Simulation summary

We ran HSE06 hybrid DFT on a pair made of a Ta-on-Hf substitution and an Al-on-Hf substitution in ZrHfO4 (space group Pc, monoclinic) (an ordered alloy, in its lowest form at each charge) (remark: the supercell may bias an open shell's anisotropy; not checked against measurements) and found that its ΔEf (q = +1, EF = E_VBM) at a hydrostatic volume change ΔV/V0 = -1.5% is -128 meV, its ΔEf (q = +1, EF = E_VBM) at a hydrostatic volume change ΔV/V0 = +1.5% is 98 meV, its ΔE_form (-2% biaxial strain, (001) plane, q = +1, EF at VBM) is -305 meV, its ΔE_form (+2% biaxial strain, (001) plane, q = +1, EF at VBM) is 89 meV, its ΔE^f (q = +1, EF = Ev, σ ∥ [100], ε = -1%) is -5 meV and its ΔE^f (q = +1, EF = Ev, σ ∥ [100], ε = +1%) is -21 meV. When Hf on Si's site next to Hf on Si's site in alpha-quartz SiO2 (space group P3221) (in its lowest form at each charge) is calculated with HSE06 hybrid DFT (remark: the supercell may bias an open shell's anisotropy; depends on the cell's size; not checked against measurements), the ΔEf (q = +1, EF = E_VBM) at a hydrostatic volume change ΔV/V0 = -1.5% is 60 meV, the ΔEf (q = +1, EF = E_VBM) at a hydrostatic volume change ΔV/V0 = +1.5% is -48 meV, the ΔE_form (-2% biaxial strain, (001) plane, q = +1, EF at VBM) is 167 meV, the ΔE_form (+2% biaxial strain, (001) plane, q = +1, EF at VBM) is -112 meV, the change in defect formation energy at -1% strain under uniaxial stress along [100] for charge state +1, most favorable orientation, Fermi level at the VBM is -2 meV and the change in defect formation energy at +1% strain under uniaxial stress along [100] for charge state +1, most favorable orientation, Fermi level at the VBM is -47 meV. We ran HSE06 hybrid DFT on C on Si's site next to Ti on Si's site in β-Si3N4 (space group P63/m) (in its lowest form at each charge) (remark: the supercell may bias an open shell's anisotropy; not checked against measurements) and found that its ΔEf (q = -1, EF = E_VBM) at a hydrostatic volume change ΔV/V0 = -1.5% is 53 meV, its ΔEf (q = -1, EF = E_VBM) at a hydrostatic volume change ΔV/V0 = +1.5% is -68 meV, its ΔE_form (+2% biaxial strain, (001) plane, q = -1, EF at VBM) is -434 meV, its change in defect formation energy at -1% strain under uniaxial stress along [100] for charge state -1, most favorable orientation, Fermi level at the VBM is -53 meV and its change in defect formation energy at +1% strain under uniaxial stress along [100] for charge state -1, most favorable orientation, Fermi level at the VBM is -188 meV. When Zn on Ga's site next to Zn on Ga's site in beta-Ga2O3 (space group C2/m) (in its lowest form at each charge) is calculated with HSE06 hybrid DFT (remark: the pair may not be bound; not checked against measurements), the ΔEf (q = -2, EF = E_VBM) at a hydrostatic volume change ΔV/V0 = -1.5% is 108 meV, the ΔEf (q = -2, EF = E_VBM) at a hydrostatic volume change ΔV/V0 = +1.5% is -112 meV, the ΔE_form (-2% biaxial strain, (001) plane, q = -2, EF at VBM) is 155 meV, the ΔE_form (+2% biaxial strain, (001) plane, q = -2, EF at VBM) is -405 meV, the ΔE^f (q = -2, EF = Ev, σ ∥ [100], ε = -1%) is 21 meV and the ΔE^f (q = -2, EF = Ev, σ ∥ [100], ε = +1%) is -28 meV. When a pair made of a Ta-on-Hf substitution and a La-on-Hf substitution in monoclinic HfO2 (in its lowest form at each charge) is calculated with HSE06 hybrid DFT (remark: the supercell may bias an open shell's anisotropy; not checked against measurements), the ΔEf (q = +1, EF = E_VBM) at a hydrostatic volume change ΔV/V0 = -1.5% is 191 meV, the ΔEf (q = +1, EF = E_VBM) at a hydrostatic volume change ΔV/V0 = +1.5% is -240 meV, the ΔE_form (-2% biaxial strain, (001) plane, q = +1, EF at VBM) is 208 meV, the ΔE_form (+2% biaxial strain, (001) plane, q = +1, EF at VBM) is -299 meV, the ΔE^f (q = +1, EF = Ev, σ ∥ [100], ε = -1%) is -9 meV and the ΔE^f (q = +1, EF = Ev, σ ∥ [100], ε = +1%) is -3 meV. When a pair made of a Hf-on-Al substitution and a Hf-on-Al substitution in θ-Al2O3 (in its lowest form at each charge) is calculated with HSE06 hybrid DFT (remark: the pair may not be bound; not checked against measurements), the ΔEf (q = +2, EF = E_VBM) at a hydrostatic volume change ΔV/V0 = -1.5% is 418 meV, the ΔEf (q = +2, EF = E_VBM) at a hydrostatic volume change ΔV/V0 = +1.5% is -412 meV, the ΔE_form (-2% biaxial strain, (001) plane, q = +2, EF at VBM) is 850 meV, the ΔE_form (+2% biaxial strain, (001) plane, q = +2, EF at VBM) is -881 meV, the ΔE^f (q = +2, EF = Ev, σ ∥ [100], ε = -1%) is 90 meV and the ΔE^f (q = +2, EF = Ev, σ ∥ [100], ε = +1%) is -95 meV. When a pair made of a Sn-on-In substitution and a Be-on-In substitution in zinc-blende InP (in its lowest form at each charge) is calculated with HSE06 hybrid DFT, the ΔEf (q = 0) at a hydrostatic volume change ΔV/V0 = -1.5% is -168 meV, the ΔEf (q = 0) at a hydrostatic volume change ΔV/V0 = +1.5% is 158 meV, the strain-induced change in formation energy of the defect in charge state 0, most favourable orientation, (001) biaxial strain of -2% is -213 meV, the strain-induced change in formation energy of the defect in charge state 0, most favourable orientation, (001) biaxial strain of +2% is 195 meV, the change in defect formation energy at -1% strain under uniaxial stress along [110] for charge state 0, most favorable orientation is -52 meV and the change in defect formation energy at +1% strain under uniaxial stress along [110] for charge state 0, most favorable orientation is 48 meV. When Be on C's site next to interstitial C in C (space group Fd-3m) (in its lowest form at each charge) is calculated with HSE06 hybrid DFT (remark: the spin is unsure), the ΔEf (q = -2, EF = E_VBM) at a hydrostatic volume change ΔV/V0 = -1.5% is 604 meV, the ΔEf (q = -2, EF = E_VBM) at a hydrostatic volume change ΔV/V0 = +1.5% is -596 meV, the formation energy relative to the unstrained crystal at -2% biaxial strain in the (001) plane, most stable orientation, defect charge -2, Fermi energy at the valence band edge is 481 meV, the formation energy relative to the unstrained crystal at +2% biaxial strain in the (001) plane, most stable orientation, defect charge -2, Fermi energy at the valence band edge is -2606 meV, the change in defect formation energy at -1% strain under uniaxial stress along [110] for charge state -2, most favorable orientation, Fermi level at the VBM is 59 meV and the change in defect formation energy at +1% strain under uniaxial stress along [110] for charge state -2, most favorable orientation, Fermi level at the VBM is -670 meV. When a pair made of Be in an interstitial position and a Ca-on-Ga substitution in alpha-GaN (in its lowest form at each charge) is calculated with HSE06 hybrid DFT (remark: not checked against measurements), the ΔEf (q = +1, EF = E_VBM) at a hydrostatic volume change ΔV/V0 = -1.5% is 313 meV, the ΔEf (q = +1, EF = E_VBM) at a hydrostatic volume change ΔV/V0 = +1.5% is -306 meV, the ΔE_form (-2% biaxial strain, (001) plane, q = +1, EF at VBM) is 682 meV, the ΔE_form (+2% biaxial strain, (001) plane, q = +1, EF at VBM) is -551 meV, the change in defect formation energy at -1% strain under uniaxial stress along [100] for charge state +1, most favorable orientation, Fermi level at the VBM is 114 meV and the change in defect formation energy at +1% strain under uniaxial stress along [100] for charge state +1, most favorable orientation, Fermi level at the VBM is -100 meV. When a pair made of H in an interstitial position and a substitutional S dopant in diamond-cubic Ge (space group Fd-3m, cubic) (in its lowest form at each charge) is calculated with HSE06 hybrid DFT, the ΔEf (q = +1, EF = E_VBM) at a hydrostatic volume change ΔV/V0 = -1.5% is 71 meV, the ΔEf (q = +1, EF = E_VBM) at a hydrostatic volume change ΔV/V0 = +1.5% is -71 meV, the formation energy relative to the unstrained crystal at -2% biaxial strain in the (001) plane, most stable orientation, defect charge +1, Fermi energy at the valence band edge is 200 meV, the formation energy relative to the unstrained crystal at +2% biaxial strain in the (001) plane, most stable orientation, defect charge +1, Fermi energy at the valence band edge is 34 meV, the change in defect formation energy at -1% strain under uniaxial stress along [110] for charge state +1, most favorable orientation, Fermi level at the VBM is 52 meV and the change in defect formation energy at +1% strain under uniaxial stress along [110] for charge state +1, most favorable orientation, Fermi level at the VBM is -34 meV. When a pair made of a N interstitial and a S-on-N substitution in wurtzite AlN (space group P6_3mc, hexagonal) (in its lowest form at each charge) is calculated with HSE06 hybrid DFT (remark: not checked against measurements), the ΔEf (q = 0) at a hydrostatic volume change ΔV/V0 = -1.5% is 374 meV, the ΔEf (q = 0) at a hydrostatic volume change ΔV/V0 = +1.5% is -366 meV, the E_form(ε_biax = +2%) − E_form(ε_biax = 0), (001) plane, q = 0 is -842 meV, the change in defect formation energy at -1% strain under uniaxial stress along [100] for charge state 0, most favorable orientation is 74 meV and the change in defect formation energy at +1% strain under uniaxial stress along [100] for charge state 0, most favorable orientation is -184 meV. We ran HSE06 hybrid DFT on a pair made of H in an interstitial position and a Ga-on-Si substitution in 4H-SiC (space group P6_3mc, hexagonal) (in its lowest form at each charge) (remark: not checked against measurements) and found that its ΔEf (q = 0) at a hydrostatic volume change ΔV/V0 = -1.5% is 161 meV, its ΔEf (q = 0) at a hydrostatic volume change ΔV/V0 = +1.5% is -162 meV, its E_form(ε_biax = -2%) − E_form(ε_biax = 0), (001) plane, q = 0 is 340 meV, its change in defect formation energy at -1% strain under uniaxial stress along [100] for charge state 0, most favorable orientation is 40 meV and its change in defect formation energy at +1% strain under uniaxial stress along [100] for charge state 0, most favorable orientation is -111 meV.